Computed values

According to r2SCAN, the (111) surface plane of PdTe2 (Pa-3) (d_slab = 11.4 Å) has an E_surf of 0.51 J/m^2.

According to SevenNet-0 (machine-learned potential), a neutral Al-on-Ga antisite defect (Al_Ga) in GaAl2As3 (Cc) (supercell size: 36 atoms, reference: pure elements) has a defect formation energy of -0.26 eV.

According to PET-OMat-S+D3(BJ) (machine-learned potential), the (11-20) surface plane of ZnHgO2 (P3m1) (d_slab = 10.0 Å) has an E_surf of 0.55 J/m^2.

At the PBE level, a slab cut parallel to the (100) plane of CoB (roughly 8 angstroms thick) shows a DOS within ~0.2 eV of E_F of 0.766 states/eV per atom.